First-principles data

vdW-DF gives NbTaZr2Hf2N6 (Amm2) (remark: doubtful: it includes the strain energy of another functional's geometry) a ΔE_mix vs. I4mm HfZrNbN3 and I4mm HfZrTaN3 of -1.402 meV/atom.